Simulation summary

HSE06 gives tetragonal Ag$_5$Al$_2$ [I4/mmm, no. 139] (at 5 GPa) a DOS within ~0.2 eV of E$_F$ of 0.202 states/eV per atom. r2SCAN+rVV10 predicts that trigonal VHfPtSe$_6$ [P3m1, no. 156] has a magnetic moment per atom of 0.13 μB per atom. MACE-MPA-0+D3(BJ) (machine-learned potential) predicts that orthorhombic LuVPO [Pmma, no. 51] (+2% biaxial strain in the (100) plane) has a mean atomic volume of 17.1 Å^3/atom. HSE12s+SOC gives Ba2ZnMg [Imm2] (on the lattice of Ba2ZnAl) a calculated energy gap of 0.00 eV. evGW@r2SCAN predicts that rhombohedral TiSn$_3$S$_7$Se [R3m, no. 160] (+2% uniaxial strain along [0001], other dimensions held) has a calculated min. direct gap of 1.791 eV. PBEsol+DMFT gives Fe2Pd3Ni3 [Pm] (-0.75% biaxial strain in the (001) plane) a largest screened d-shell local moment in the paramagnetic phase of 2.484 μB and a highest instantaneous on-site magnetic moment of the d electrons of 2.746 μB. GFN1-xTB (tight binding) predicts that rhombohedral RuCoNi$_2$Si$_8$ [R-3m, no. 166] (at 3 GPa) has a mean atomic volume of 14.5 Å^3/atom. PBEsol gives Ba3LaCu4 [P4/mmm] a calculated energy gap of 0.00 eV. SevenNet-l3i5 (machine-learned potential) gives tetragonal Be$_2$CuScTe$_4$ [I-42m, no. 121] a heat of formation of -0.45 eV per atom. PBEsol predicts that tetragonal RbF$_5$ [I4$_1$/amd, no. 141] has an effective mass of electrons of 0.50 mₑ. r2SCAN predicts that Mg2ScNi9 [R-3m] has a DOS within ~0.4 eV of E$_F$ of 0.868 states/eV per atom, a spin polarization near E$_F$ of -36.33 % and a largest single-site spin moment (m$_{max}$) of 0.369 μB. r2SCAN gives orthorhombic WIr$_5$ [Amm2, no. 38] a heat of formation of -0.16 eV per atom.